hydroxylated m-ZrO₂(1̄11) slab with 4.5 bridge-bonded OH per nm² of surface, surface Zr atom (bonded to 6 O, and to N of the adsorbate; 1.5 Å below the adsorbate-free surface's top heavy atom; one of 2 alike) beside the adsorbed product of the step O-Zr(NMe2)3* + O3 → O-Zr(NMe2)2(NMeCH2-OOOH)* (earlier: Zr(NMe2)4 binds at O-H and loses NMe2 as HNMe2), coverage 0.75 × 10¹⁴ cm⁻²; r2SCAN ΔSCF on r2SCAN+rVV10 geometries (remark: its lab check passed, but had no case like this; the product may have lower forms; less sure for a transition metal in a compound); core-level Zr 3d5/2 binding-energy shift (relative to the substrate's own line) -0.07 eV; initial-state part of the Zr 3d5/2 shift (relative to the substrate's own line) -0.07 eV; final-state (screening) part of the Zr 3d5/2 shift (relative to the substrate's own line) 0.00 eV